Computed values

c-silicon, substitutional Se complexed with substitutional Sn, in its lowest form at each charge by HSE06 => transition level above the valence band top at a hydrostatic volume change of -1.5% (+2/+1) 0.581 eV, transition level above the valence band top at a hydrostatic volume change of +1.5% (+2/+1) 0.592 eV, transition level above the valence band top at -2% biaxial strain in the (001) plane in the most favourable orientation (+2/+1) 0.459 eV, transition level above the valence band top at +2% biaxial strain in the (001) plane in the most favourable orientation (+2/+1) 0.405 eV, transition level above the valence band top at -1% strain under uniaxial stress along [110] in the most favourable orientation (+2/+1) 0.500 eV, transition level above the valence band top at +1% strain under uniaxial stress along [110] in the most favourable orientation (+2/+1) 0.534 eV
monoclinic hafnium oxide in P2_1/c, Ba-on-Hf substitution complexed with interstitial Cu, in its lowest form at each charge by HSE06 (remark: not checked against measurements) => transition level above the valence band top at a hydrostatic volume change of -1.5% (-1/-3) 5.244 eV, transition level above the valence band top at a hydrostatic volume change of +1.5% (-1/-3) 5.098 eV, transition level above the valence band top at +2% biaxial strain in the (001) plane (-1/-3) 5.017 eV, transition level above the valence band top at -1% strain under uniaxial stress along [100] (-1/-3) 5.249 eV, transition level above the valence band top at +1% strain under uniaxial stress along [100] (-1/-3) 5.075 eV
zinc-blende AlAs in F-43m, Te on As's site next to a vacancy of Al, in its lowest form at each charge by HSE06 (remark: not checked against measurements) => transition level above the valence band top at a hydrostatic volume change of -1.5% (-1/-2) 1.061 eV, transition level above the valence band top at a hydrostatic volume change of +1.5% (-1/-2) 1.087 eV, transition level above the valence band top at +2% biaxial strain in the (001) plane in the most favourable orientation (-1/-2) 0.987 eV, transition level above the valence band top at -1% strain under uniaxial stress along [110] in the most favourable orientation (-1/-2) 1.022 eV, transition level above the valence band top at +1% strain under uniaxial stress along [110] in the most favourable orientation (-1/-2) 1.065 eV
alpha-gallium nitride, Cd-on-Ga substitution complexed with a Mn-on-Ga substitution, in its lowest form at each charge by HSE06 (remark: not checked against measurements) => transition level above the valence band top at a hydrostatic volume change of -1.5% (0/-1) 1.372 eV, transition level above the valence band top at a hydrostatic volume change of +1.5% (0/-1) 1.287 eV, transition level above the valence band top at -2% biaxial strain in the (001) plane (0/-1) 1.319 eV, transition level above the valence band top at +2% biaxial strain in the (001) plane (0/-1) 1.155 eV, transition level above the valence band top at -1% strain under uniaxial stress along [100] in the most favourable orientation (0/-1) 1.314 eV, transition level above the valence band top at +1% strain under uniaxial stress along [100] in the most favourable orientation (0/-1) 1.310 eV
corundum (alumina), Ca-on-Al substitution complexed with a Zn-on-Al substitution, in its lowest form at each charge by HSE06 (remark: the pair may not be bound; the supercell may bias an open shell's anisotropy; its two charges lie on unlike sites or axes; not checked against measurements) => transition level above the valence band top at a hydrostatic volume change of -1.5% (-1/-2) 1.991 eV, transition level above the valence band top at a hydrostatic volume change of +1.5% (-1/-2) 1.871 eV, transition level above the valence band top at -2% biaxial strain in the (001) plane (-1/-2) 1.971 eV, transition level above the valence band top at +2% biaxial strain in the (001) plane (-1/-2) 1.670 eV, transition level above the valence band top at -1% strain under uniaxial stress along [100] in the most favourable orientation (-1/-2) 1.954 eV, transition level above the valence band top at +1% strain under uniaxial stress along [100] in the most favourable orientation (-1/-2) 1.919 eV
4H-silicon carbide, B-on-Si substitution complexed with a Mg-on-Si substitution, in its lowest form at each charge by HSE06 (remark: the spin is unsure; not checked against measurements) => transition level above the valence band top at a hydrostatic volume change of -1.5% (0/-1) 0.672 eV, transition level above the valence band top at a hydrostatic volume change of +1.5% (0/-1) 0.666 eV, transition level above the valence band top at -2% biaxial strain in the (001) plane (0/-1) 0.503 eV, transition level above the valence band top at +2% biaxial strain in the (001) plane (0/-1) 0.631 eV, transition level above the valence band top at -1% strain under uniaxial stress along [100] in the most favourable orientation (0/-1) 0.584 eV, transition level above the valence band top at +1% strain under uniaxial stress along [100] in the most favourable orientation (0/-1) 0.649 eV
c-boron nitride, C-on-B substitution complexed with a C-on-B substitution, in its lowest form at each charge by HSE06 (remark: not checked against measurements) => transition level above the valence band top at a hydrostatic volume change of -1.5% (+1/0) 4.206 eV, transition level above the valence band top at a hydrostatic volume change of +1.5% (+1/0) 4.016 eV, transition level above the valence band top at -2% biaxial strain in the (001) plane in the most favourable orientation (+1/0) 4.065 eV, transition level above the valence band top at +2% biaxial strain in the (001) plane in the most favourable orientation (+1/0) 3.700 eV, transition level above the valence band top at -1% strain under uniaxial stress along [110] in the most favourable orientation (+1/0) 4.054 eV, transition level above the valence band top at +1% strain under uniaxial stress along [110] in the most favourable orientation (+1/0) 4.060 eV
Cu2O in Pn-3m, Na on Cu's site next to Zn on Cu's site, in its lowest form at each charge by HSE06 (remark: the supercell may bias an open shell's anisotropy; its two charges lie on unlike sites or axes; it may have changed its form; not checked against measurements) => transition level above the valence band top at a hydrostatic volume change of -1.5% (+1/0) 1.420 eV
zinc-blende gallium arsenide, Ni-on-Ga substitution, in its lowest form at each charge by HSE06 => transition level above the valence band top at a hydrostatic volume change of -1.5% (-1/-2) 1.263 eV, transition level above the valence band top at -2% biaxial strain in the (001) plane in the most favourable orientation (-1/-2) 1.206 eV, transition level above the valence band top at -1% strain under uniaxial stress along [110] in the most favourable orientation (-1/-2) 1.205 eV
m-zirconia, Sr-on-Zr substitution complexed with the O vacancy, in its lowest form at each charge by HSE06 (remark: the supercell may bias an open shell's anisotropy; not checked against measurements) => transition level above the valence band top at a hydrostatic volume change of -1.5% (0/-1) 4.328 eV, transition level above the valence band top at a hydrostatic volume change of +1.5% (0/-1) 4.339 eV, transition level above the valence band top at -2% biaxial strain in the (001) plane (0/-1) 4.464 eV, transition level above the valence band top at +2% biaxial strain in the (001) plane (0/-1) 4.276 eV, transition level above the valence band top at -1% strain under uniaxial stress along [100] (0/-1) 4.359 eV, transition level above the valence band top at +1% strain under uniaxial stress along [100] (0/-1) 4.298 eV
alpha-quartz silica in P3_221, Al-on-Si substitution complexed with interstitial Na, in its lowest form at each charge by HSE06 (remark: the supercell may bias an open shell's anisotropy; not checked against measurements) => transition level above the valence band top at a hydrostatic volume change of -1.5% (+1/0) 0.452 eV, transition level above the valence band top at a hydrostatic volume change of +1.5% (+1/0) 0.440 eV, transition level above the valence band top at -2% biaxial strain in the (001) plane (+1/0) 0.468 eV, transition level above the valence band top at +2% biaxial strain in the (001) plane (+1/0) 0.437 eV, transition level above the valence band top at -1% strain under uniaxial stress along [100] in the most favourable orientation (+1/0) 0.492 eV, transition level above the valence band top at +1% strain under uniaxial stress along [100] in the most favourable orientation (+1/0) 0.440 eV